Simulation summary

Task: estimate the GLLB-SC result for a two-dimensional (2D) nanosheet of GeAsSe (ε_yy = +2%, other strain components zero, y in-plane and ⊥ shortest lattice vector).
Answer: calculated bandgap energy 2.9 eV

Task: estimate the DFT-PBEsol result for Sc2GeSiO7 in Cm (remark: without LO-TO splitting).
Answer: highest optical phonon frequency at Γ 1068 cm^-1

Task: estimate the vdW-DF-C09 result for InSb₃S₆ in R3m, rhombohedral.
Answer: calculated bandgap energy 0.3 eV

Task: estimate the DFT-PBE result for In₄GeO₈ in C2/m, monoclinic.
Answer: average electron effective mass 0.21 mₑ

Q: What does DFT-PBE give for Hf₂Zr₃O₁₀ in I4/mmm, tetragonal (biaxial ε_∥ = +2%, (001) plane)?
A: The atomic volume is 11 Å³/atom.

Q: What does GFN1-xTB (tight binding) give for In2PAs in P3m1?
A: The G_H is 18.46 GPa, the modulus of elasticity (Hill average) is 50.21 GPa, the C11 is 88.44 GPa, the C12 is 47.90 GPa, the C13 is 42.65 GPa and the C33 is 95.98 GPa.

Q: What does MACE-MPA-0 (machine-learned potential) give for TiGeSi₂O₈ in Immm, orthorhombic?
A: The formation energy per atom is -2.6 eV per atom.

Q: What does DFT-PBEsol give for GeGaSbSe₄ in I4̄m2, tetragonal?
A: The density of states N(E) averaged over approximately E_F ± 0.2 eV is 0.180 states/eV per atom.

Q: What does PET-OMat-S (machine-learned potential) give for CaScGa₈ in C2/m, monoclinic (remark: without LO-TO splitting)?
A: The highest optical phonon frequency at Γ is 244 cm^-1.

Q: What does DFT (LDA) give for AlGa3N4 in Cm (+4.5% shear strain between [001] and [010])?
A: The strain energy E_s is 7.977 meV atom⁻¹ and the shearing stress is 5.213 GPa.

Measurements on CdTe (zincblende, F-43m) at ambient pressure find a hole mass of 0.66 m_e.
Task: estimate the DFT (LDA) result for cubic CdTe (at a pressure of 2 GPa).
Answer: reciprocal of the direction-averaged inverse hole effective mass 0.152 mₑ

Q: What does r²SCAN+D3(BJ) give for NbMo₂WSe₈ in Pmm2, orthorhombic (biaxially strained by +1.5% in the (010) plane, cell otherwise fixed)?
A: The density of states N(E) averaged over approximately E_F ± 0.4 eV is 0.306 states/eV per atom, the strain energy E_s is 6.486 meV atom⁻¹ and the mean in-plane stress σ_∥ (positive = tensile) is 3.168 GPa.